Calculated properties

CCSD(T)//PBE0-D3(BJ) predicts that the gas-phase reaction AlH(NMe2)2 → AlH(NMe2) + NMe2 (remark: not checked against measurements) has a bond dissociation enthalpy at 298 K of 386.0 kJ/mol.
ωB97M(2)//PBE0-D3(BJ) gives the gas-phase reaction SnF4(PH3) → SnF4 + PH3 (remark: not checked against measurements) a bond dissociation enthalpy at 298 K of 52.1 kJ/mol.
r²SCAN-D4//PBE0-D3(BJ) gives the gas-phase reaction Sc(OAc)3 → Sc(OAc)2 + OAc (remark: not checked against measurements) a bond dissociation enthalpy at 298 K of 528.2 kJ/mol.
ωB97M-V//PBE0-D3(BJ) gives the gas-phase reaction ZrCl3(NH2) → ZrCl3 + NH2 (remark: not checked against measurements) a bond dissociation enthalpy at 298 K of 414.5 kJ/mol, a Gibbs energy of reaction at 298 K and 1 bar of 374 kJ/mol, a Gibbs energy of reaction at 500 K and 1 bar of 346 kJ/mol and a Gibbs energy of reaction at 700 K and 1 bar of 320 kJ/mol.
r²SCAN-D4//PBE0-D3(BJ) predicts that the gas-phase reaction AlMe2(dmae) → AlMe2 + dmae (dmae: 2-dimethylaminoethoxo) (remark: not checked against measurements) has a bond dissociation enthalpy at 298 K of 525.1 kJ/mol.
ωB97M(2)//PBE0-D3(BJ) gives the gas-phase reaction SbMe2(vinyl) → SbMe2 + vinyl (remark: not checked against measurements) a bond dissociation enthalpy at 298 K of 289.4 kJ/mol.
ωB97M(2)//PBE0-D3(BJ) gives the gas-phase reaction Zn(acac)2(py) → Zn(acac)2 + pyridine (acac: acetylacetonato, py: pyridine) (remark: not checked against measurements) a bond dissociation enthalpy at 298 K of 46.4 kJ/mol.
CCSD(T)//PBE0-D3(BJ) gives the gas-phase reaction Y(SiH3)Cl2 → YCl2 + SiH3 (remark: not checked against measurements) a bond dissociation enthalpy at 298 K of 240.1 kJ/mol.
CCSD(T)//PBE0-D3(BJ) predicts that the gas-phase reaction RhCp(CO)(PH3) → RhCp(PH3) + CO (remark: not checked against measurements; a species has a lower, rearranged form) has a bond dissociation enthalpy at 298 K of 243.2 kJ/mol.
CCSD(T)//PBE0-D3(BJ) predicts that the gas-phase reaction Rh(iPr-amd)(C2H4)2 → Rh(iPr-amd)(C2H4) + C2H4 (iPr-amd: N,N'-diisopropylacetamidinato) (remark: not checked against measurements) has a bond dissociation enthalpy at 298 K of 158.6 kJ/mol.
ωB97M(2)//PBE0-D3(BJ) gives the gas-phase reaction SiH3(SH) → SiH3 + SH (remark: not checked against measurements) a bond dissociation enthalpy at 298 K of 369.5 kJ/mol.
CCSD(T)//PBE0-D3(BJ) predicts that the gas-phase reaction TaCl4(hmds) → TaCl4 + hmds (hmds: bis(trimethylsilyl)amido) (remark: not checked against measurements) has a bond dissociation enthalpy at 298 K of 385.7 kJ/mol.
PBE0-D3(BJ) gives the gas-phase reaction SiH3(NMe2) → SiH2(NMe2) + H a bond dissociation enthalpy at 298 K of 351.0 kJ/mol and a reaction entropy at 298 K and 1 bar of 115 J/(mol K).
PBE0-D3(BJ) predicts that the gas-phase reaction Zr(NMe2)4(AsH3) → Zr(NMe2)4 + AsH3 (remark: not checked against measurements; a ligand is only loosely held) has a bond dissociation enthalpy at 298 K of 16.0 kJ/mol and a reaction entropy at 298 K and 1 bar of 125 J/(mol K).
ωB97M(2)//PBE0-D3(BJ) predicts that the gas-phase reaction Cu(dmae) → Cu + dmae (dmae: 2-dimethylaminoethoxo) (remark: not checked against measurements) has a bond dissociation enthalpy at 298 K of 322.5 kJ/mol.
ωB97M(2)//PBE0-D3(BJ) gives the gas-phase reaction ReO3Br → ReO3 + Br a bond dissociation enthalpy at 298 K of 353.2 kJ/mol.
CCSD(T)//PBE0-D3(BJ) gives the gas-phase reaction GeI4 → GeI3 + I a bond dissociation enthalpy at 298 K of 223.7 kJ/mol.
r²SCAN-D4//PBE0-D3(BJ) predicts that the gas-phase reaction Te(SiMe3)2 → Te(SiMe3) + SiMe3 (remark: spin-orbit coupling is treated only roughly) has a bond dissociation enthalpy at 298 K of 271.1 kJ/mol.
PBE0-D3(BJ) gives the gas-phase reaction CaH2 → CaH + H (remark: not checked against measurements) a bond dissociation enthalpy at 298 K of 237.8 kJ/mol and a reaction entropy at 298 K and 1 bar of 95 J/(mol K).
ωB97M-V//PBE0-D3(BJ) predicts that the gas-phase reaction WF5(OH) → WF5 + OH (remark: not checked against measurements) has a bond dissociation enthalpy at 298 K of 388.7 kJ/mol, a Gibbs energy of reaction at 298 K and 1 bar of 339 kJ/mol, a Gibbs energy of reaction at 500 K and 1 bar of 306 kJ/mol and a Gibbs energy of reaction at 700 K and 1 bar of 274 kJ/mol.
PBE0-D3(BJ) gives the gas-phase reaction ZrCp(NEtMe)3 → ZrCp(NEtMe)2 + NEtMe (remark: not checked against measurements) a bond dissociation enthalpy at 298 K of 326.0 kJ/mol and a reaction entropy at 298 K and 1 bar of 204 J/(mol K).
ωB97M(2)//PBE0-D3(BJ) gives the gas-phase reaction Si(CH2SiMe3)F3 → SiF3 + CH2SiMe3 a bond dissociation enthalpy at 298 K of 434.1 kJ/mol.
PBE0-D3(BJ) predicts that the gas-phase reaction OsO2 → OsO + O (remark: not checked against measurements; spin-orbit coupling is treated only roughly; a ground state's spin is unsure) has a bond dissociation enthalpy at 298 K of 601.4 kJ/mol and a reaction entropy at 298 K and 1 bar of 120 J/(mol K).
r²SCAN-D4//PBE0-D3(BJ) predicts that the gas-phase reaction ScCp2(NCO) → ScCp2 + NCO (remark: not checked against measurements) has a bond dissociation enthalpy at 298 K of 481.9 kJ/mol.